Simulation summary

## α-cristobalite SiO2(101) with 4.9 NH2 per nm², band of the skeletal bend at N bonded to two C and Hf (mixed with the skeletal bend at Hf bonded to five N; the lower in wavenumber of 2 such; one mode per cell) at the reacting site after the step N-H* + Hf(NEtMe)4 → N-Hf(NEtMe)3* + HNEtMe, 1.6 nm² cell
PBEsol results
remark: not checked against measurements; one of several forms of this termination; the product may have lower forms; less sure, as it couples to atoms that were held
infrared intensity per cell for polarization perpendicular to the surface: 7.9 km/mol

## β-Si3N4(0001) surface terminated with 6.0 NH2 and 6.0 NH per nm², band of the bend of CH bonded to two C and Hf (the 4th highest in wavenumber of 5 such; 2 modes per cell) at the reacting site after the step N-H* + HfCp(NMe2)3 → N-Hf(C5H5)(NMe2)2* + HNMe2, slab model with a cell area of 1.5 nm²
r2SCAN+rVV10 results
remark: not checked against measurements; the product may have lower forms
infrared intensity per cell for polarization perpendicular to the surface: 4.2 km/mol

## H-terminated Si(111) (apart from the reaction site), band of the wag of PH2 bonded to Si (one mode per cell) at the reacting site after the step PH3(g) → PH2* + H* (at two neighbouring top atoms (bare Si and bare Si)), slab model with a cell area of 1.2 nm²
r2SCAN+rVV10 results
remark: not checked against measurements; this method's intensities are noisy on Si and Ge, and weak ones by twofold or more; the product may have lower forms
infrared intensity per cell for polarization perpendicular to the surface: 0.1 km/mol

## AlN(10-10) surface with each top-layer Al capped by one NH2 and each top-layer N by one H, band of the bend of NH bonded to Al and Hf (mixed with the rock of NH2 bonded to Al; the lower in wavenumber of 2 such; one mode per cell) at the reacting site after the step N-H* + Hf(NMe2)4 → N-Hf(NMe2)3* + HNMe2, slab model with a cell area of 0.9 nm²
rev-vdW-DF2 results
remark: not checked against measurements; the product may have lower forms
infrared intensity per cell for polarization perpendicular to the surface: 1.4 km/mol